Computed values

Compound  Space group  Case  Theory  Remark  E_form [eV]
ordered In0.4Ga0.4Al0.2P  Cm  neutral vacant P site (next to 2 Ga and 2 In), supercell size: 30 atoms, reference: pure elements  r²SCAN  -  3.13
ordered In0.5Al0.5Sb  P3m1  neutral Al-on-Sb antisite (next to 1 Al and 3 In), supercell size: 36 atoms, reference: pure elements  PET-OMat-S (machine-learned potential)  -  1.62
ZrSn3S3Se5  Pm  neutral S vacancy (next to 1 Sn and 2 Zr), 24-atom cell, from the pure elements  PBE+D3(BJ)  -  2.15
TiHfNbC3  P3m1  neutral C interstitial, 24-atom cell, from the pure elements  PBE  doubtful: it includes the strain energy of another functional's geometry  4.78
Li3Pb  Fm-3m  neutral Li-on-Pb antisite, 32-atom cell, Pb-rich  PET-OMAD-S (machine-learned potential)  -  1.44
Ga5PAs4  Cm  neutral Ga vacancy (site 4 of 5), 30-atom cell, from the pure elements  r²SCAN  doubtful: it includes the strain energy of another functional's geometry  3.71
HfZrAl  Ima2  neutral vacant Zr site, supercell size: 24 atoms, reference: pure elements  LDA  -  3.16
NdRh2Si2  I4/mmm  neutral Nd-on-Rh antisite, supercell size: 25 atoms, reference: pure elements  r²SCAN  doubtful: it includes the strain energy of another functional's geometry  4.52
MnSnO4  P2/m  neutral O vacancy (3-fold site), 24-atom cell, from the pure elements  PBEsol  -  3.24
Sr3CuFe2O6  P4/mmm  neutral O interstitial, supercell size: 48 atoms, reference: pure elements  r²SCAN  doubtful: it includes the strain energy of another functional's geometry  -2.81
Ti3Al  P63/mmc  neutral vacant Ti site, 24-atom supercell, Al-rich conditions  PET-OMat-S (machine-learned potential)  -  1.63
CdZn2O3  P3m1  neutral vacant Zn site (site 2 of 2), supercell size: 24 atoms, reference: pure elements  MACE-MPA-0+D3(BJ) (machine-learned potential)  -  5.41
NiPt3Si4  I4mm  neutral vacant Pt site (6-fold site), supercell size: 32 atoms, reference: pure elements  r²SCAN  doubtful: it includes the strain energy of another functional's geometry  2.45
Cs2LiGaF6  P-3m1  neutral vacant F site, supercell size: 30 atoms, reference: pure elements  PBEsol  -  5.52
ordered Mg0.75Zn0.25O  Pm-3m  neutral vacant Zn site, supercell size: 32 atoms, reference: pure elements  PBEsol  -  3.90
Al5B2P7  Cm  neutral vacant P site (next to 2 B), supercell size: 28 atoms, reference: pure elements  r²SCAN  -  4.23
CuInSSe  R3m  neutral Cu interstitial, supercell size: 28 atoms, reference: pure elements  SevenNet-0 (machine-learned potential)  -  0.45
Cd2HgS2Se  P3m1  neutral vacant S site (next to 4 Cd), supercell size: 24 atoms, reference: pure elements  PBE  -  2.55
ordered Sn0.75Si0.25O2  Cmmm  neutral vacant O site (next to 3 Sn), supercell size: 24 atoms, reference: pure elements  revPBE+D3(BJ)  doubtful: it includes the strain energy of another functional's geometry  4.08
ordered Sn0.5Si0.25Ge0.25O2  Immm  neutral vacant O site (next to 1 Ge and 2 Sn), supercell size: 24 atoms, reference: pure elements  SevenNet-l3i5 (machine-learned potential)  -  3.96
NbO  Pm-3m  neutral vacant Nb site, 24-atom supercell, Nb-rich conditions  PBEsol  -  1.99
SnSiGeO6  P1  neutral vacant O site (site 1 of 6), supercell size: 27 atoms, reference: pure elements  SevenNet-0 (machine-learned potential)  -  4.10
TaRe  Cmmm  neutral vacant Ta site, 32-atom supercell, Re-rich conditions  PET-OMAD-S (machine-learned potential)  -  2.85
antifluorite Li2Se  -  neutral Se interstitial, 48-atom supercell, Se-rich conditions  PET-OMAD-S (machine-learned potential)  -  1.78
LaMnSi2  Cmcm  neutral vacant La site, supercell size: 32 atoms, reference: pure elements  PBEsol  -  4.62
TiSn3S7Se  -  neutral vacant Sn site (next to 5 S and 1 Se) in a sheet, supercell size: 36 atoms, reference: pure elements  SevenNet-0 (machine-learned potential)  -  2.93
Al4As2SbP  R3m  neutral As vacancy (site 1 of 2), 32-atom cell, from the pure elements  r²SCAN  doubtful: it includes the strain energy of another functional's geometry  4.32
2H-SiC  P63mc  neutral vacant C site, 48-atom supercell, Si-rich conditions  PBEsol  -  4.31
D019 YAl3  P63/mmc  neutral Al interstitial, 24-atom cell, Al-rich  LAK  doubtful: it includes the strain energy of another functional's geometry  4.21
ordered Ge1.5Si1.5N4  Imm2  neutral vacant Ge site (4-fold site), supercell size: 28 atoms, reference: pure elements  SevenNet-0+D3(BJ) (machine-learned potential)  -  7.11
ordered Ti0.5Zr0.5SSe  P-3m1  neutral vacant Se site, supercell size: 24 atoms, reference: pure elements  LDA  doubtful: it includes the strain energy of another functional's geometry  3.30
Cu2SO4  Fddd  neutral S-on-Cu antisite, 28-atom cell, from the pure elements  r2SCAN+rVV10  -  1.00